formula & space group & case & theory & remark & isotropic ²⁹Si hyperfine coupling a [MHz] & axial ²⁹Si hyperfine coupling b (A∥ = a + 2b) [MHz] \\
\hline
4H-CSi & P6$_{3}$mc, #186 & V$_{\mathrm{Si}}$-V$_{\mathrm{C}}$ complex, 4H polytype, charge -3, spin 1/2, on the hexagonal site of C and the quasi-cubic site of Si, about Cs symmetry, nucleus: Si with 4 C at 1.88 Å, 3.06 Å from the atom with the most spin, mean of 2 alike & hybrid DFT (HSE06) & the isotropic part lacks core polarization & -24.9 & -2.20 \\
Si & - & Sc$_{\mathrm{i}}$ center, charge +2, spin 1/2, about C3v symmetry, nucleus: Si with 4 Si at 2.35 to 2.36 Å, 4.55 Å from the atom with the most spin, mean of 3 alike & hybrid DFT (HSE06) & rough, as it's sensitive to the k-mesh; the isotropic part lacks core polarization & -9.91 & -0.34 \\
alpha-quartz O$_{2}$Si & - & N$_{\mathrm{O}}$-B$_{\mathrm{Si}}$ complex, charge +1, spin 1/2, about C1 symmetry, nucleus: Si with 3 O at 1.59 to 1.60 Å and 1 N at 1.89 Å, 1.89 Å from the atom with the most spin & r²SCAN on HSE06 geometries & the isotropic part lacks core polarization & 28.4 & 0.79 \\
beta-N$_{4}$Si$_{3}$ & P6$_{3}$/m, #176 & Ti$_{\mathrm{Si}}$ center, charge -1, spin 1/2, about Cs symmetry, nucleus: Si with 4 N at 1.67 to 1.76 Å, 2.97 Å from the atom with the most spin & hybrid DFT (HSE06) & the isotropic part lacks core polarization & -27.2 & -0.99 \\